Compound & Space group & System & Method & Remark & Result \\
\hline
zinc-blende GaP & F-43m & Mg on Ga's site next to a vacancy of P, charge -1, spin 1/2, about Cs symmetry, nucleus: Ga with 4 P at 2.36 to 2.37 Å, 3.98 Å from the atom with the most spin & PBEsol on HSE06 geometries & - & ∫(ρ↑ − ρ↓) dV over the atom's Voronoi cell 0.017 electrons \\
otherwise clean InN(11-20) & - & reaction NH3(g) + H* → NH2* + H2(g) (exchange with a surface group; the molecule's H atom bonds to the surface group's H atom, and the rest of the molecule stays on the surface) at a surface In atom, 1.40 nm² cell & ωB97M-V//r2SCAN+rVV10 & not checked against measurements & adsorption energy before reaction (negative if bound) -1.69 eV; reaction energy with both reactants and products at infinite separation 0.19 eV; energy change from separated reactants to products still adsorbed on the surface -0.02 eV; desorption energy of the gaseous product 0.20 eV \\
gas-phase ethyl/chloride exchange between CpRu(CO)2(C2H5) and BCl$_3$, forming CpRu(CO)2Cl and BCl$_2$CH$_2$CH$_3$ & - & - & ωB97X-D3(BJ) & - & r_Ru–Cl (new bond in product 1) 2.37 Å; Mayer bond index for the Ru-Cl bond formed in the first product 0.89; first product's Hirshfeld charge on ruthenium 0.33 e; B-C distance (new bond, second product) 1.56 Å; Mayer bond order of the new B-C bond in the second product 1.15; partial atomic charge of boron in the second product (Hirshfeld method) 0.18 e \\
monoclinic HfO$_2$ & - & Lu-for-Hf substitution complexed with a Ta-for-Hf substitution (Lu$_\text{Hf}$–Ta$_\text{Hf}$), charge 0, atom: Ta with 7 O at 1.91 to 2.21 Å, part of the defect & PBEsol ΔSCF on r2SCAN geometries & such values missed their lab check, which had only other elements; the frozen core may make Ta's shifts 10 to 20% too large & Ta 4f BE shift referenced to the tantalum-on-hafnium defect with charge +1 -0.29 eV \\
a-SiO$_2$ with a free-OH surface coverage of 1.4 groups/nm² & - & etch step (*O)2SiF2 + HF(g) → (*O)SiF3 + *OH (HF breaking the Si-O back bond, with a neighbouring group of the surface as the proton's relay; once the site has reacted with 1 HF), at the Si that starts bonded to F at 1.58, F at 1.58, O at 1.59 and O at 1.61 Å, whose 1.61 Å bond breaks, 1.45 nm² cell & r2SCAN+rVV10 & one patch of a glass that a learned potential made; one site of one small amorphous model; other bonds change too; the surface is metastable, as it has a lower form & ΔE$_{ZPE}$, adsorbed reactant to TS -0.02 eV; ΔZPE (separated reactants → TS) 0.06 eV; vibrational zero-point correction to the product energy with respect to the infinitely separated reactants 0.08 eV \\
Ga vacancy with added H near the interface of pseudomorphic Al$_{0.25}$Ga$_{0.75}$N on GaN(0001) & - & 4.2 Å into the Al0.25Ga0.75N from interface 1, the Ga face, (0001), of GaN against Al0.25Ga0.75N & HSE06 & one site in one model; the defect moves or rebonds away from this site & net spin moment, q = +4 0.00 Bohr magnetons; shortest bond length of the H atom, to N, charge state +4 1.015 Å; intrinsic atomic orbital (IAO) partial charge of H in charge state +4 0.28 e \\
the gas-phase ligand exchange V(N(CH3)2)4 + Si2H6 → VH(N(CH3)2)3 + CH3N(CH3)SiH2SiH3 & - & - & PBE0-D3(BJ)//ωB97X-D3(BJ) & not checked against measurements & enthalpy change of the reaction at 298 K 60.1 kJ/mol \\
rutile TiO$_2$ & #136 & Co-for-Ti substitution (Co$_\text{Ti}$), charge +2, spin 3/2, about Cs symmetry, nucleus: O with 3 Ti at 1.91 to 2.01 Å, 4.36 Å from the atom with the most spin, mean of 2 alike & PBEsol on HSE06 geometries & a lower, rearranged state exists & Fermi contact hyperfine coupling a$_{iso}$ of ¹⁷O -0.68 MHz; ¹⁷O anisotropic hfi parameter (A∥ − a)/2 -1.32 MHz; electric quadrupole interaction constant eQV_zz/h of O-17 0.92 MHz; ∫(ρ↑ − ρ↓) dV over the atom's Voronoi cell 0.024 electrons \\